Calculated properties

## surface reaction Ir(acac)(CO)2* -> Ir(CO)2* + acac* on the (111) surface of Ir precovered with 5.0 C2H5 per nm², 1.61 nm² cell, acac: acetylacetonate
harmonic transition-state theory on r²SCAN+rVV10//rev-vdW-DF2 results
remark: the same calculation in rev-vdW-DF2 missed its lab check on clean surfaces' barriers; DFT didn't follow the whole path; may be too fast, as any rise to the separated fragments isn't counted
log₁₀ of the forward rate constant kf (s⁻¹) at 200 °C: -20.6
log₁₀ of the forward rate constant kf (s⁻¹) at 300 °C: -14.9
log₁₀ of the forward rate constant kf (s⁻¹) at 400 °C: -11.0
log10(reaction probability per collision from the gas) at 300 °C, site blocking by the layer ignored: -17.1

## amorphous In-Ga-O with In:Ga = 2:1, O atom (bonded to 2 In and 1 Ga; 3.99 Å from the defect) (the lower in coupling of 2 such) at an O vacancy holding one H (charge -1; as H on metal; the missing O was bonded to 4 In; nearest metals In at 2.0 Å, In at 2.2 Å, In at 2.4 Å, In at 2.6 Å and Ga at 3.4 Å)
LAK on r²SCAN geometries results
remark: such values missed their lab check; a learned potential made the glass; it may ionize in a larger cell; metals trap two of the electrons, and in HSE06 such forms are almost never as stable as charge +1; includes a lasting rearrangement of the glass
C_Q (e²qQ/h) of ¹⁷O: 4.99 MHz

## fifth transition state in the aqueous cleavage of the Ge-N bond of GeF3-NHGe(OH)3 (a cluster model of the oxidised surface of a nitride of Ge) by H3PO4, 3 further explicit waters, etchant at 1 mol/L, associative path; at this point: Ge-N breaks
B3LYP-D4/C-PCM results
internuclear distance of the scissile Ge–N bond to the leaving group: 3.161 Å
magnitude of the imaginary vibrational frequency: 41 cm-1

## Si(100)-(2×1) with the dangling bond of each dimer atom saturated by H, band of the rock of CH3 bonded to C (mixed with the Hf-N stretch of N bonded to two C and Hf; rock of CH2 bonded to C and N; the lower in wavenumber of 2 such; one mode per cell) at the reacting site after the step Si-H* + Hf(NEt2)4 → Si-Hf(NEt2)3* + HNEt2, 1.2 nm² per periodic cell
rev-vdW-DF2 results
remark: not checked against measurements; the product may have lower forms
surface-normal component of the infrared intensity per cell: 0.0 km/mol

## zinc blende gallium(III) phosphide, complex of the H interstitial and substitutional N on the P site (H_i–N_P), charge 0, C3v symmetry, local vibrational mode: the highest of 4, mainly a stretch of N-H
PBEsol at r²SCAN's lattice results
harmonic vibrational frequency (64-site supercell, single k-point): 2794 cm-1

## bilayer of ZrSSe (S-Zr-Se from the bottom) on ZrSSe (Se-Zr-S from the bottom) in AcB BcA stacking, stacking listed bottom to top, anions in uppercase
HSE06-D3(BJ) on r²SCAN+rVV10 geometries results
remark: not checked against measurements; sensitive to the layer spacing, which this method didn't relax
energy relative to AcB CaB stacking: 102.56 meV per unit cell

## siloxane-terminated α-quartz SiO2(0001), bare, etch step (*O)SiF3 + Cl2(g) → *OCl + SiClF3(g) (Cl2 breaking the last Si-O back bond; once the site has reacted with 3 HF), A_cell = 1.44 nm²
r²SCAN+rVV10 results
new O-Cl bond length in the product: 1.69 Å

## protonolysis reaction SiH(CH3)(OCH3)2(g) + CH3OH(g) → SiH(OCH3)3(g) + CH4(g)
r²SCAN-D4//ωB97X-D3(BJ) results
enthalpy change from reactants to products at 298 K: -117.5 kJ mol⁻¹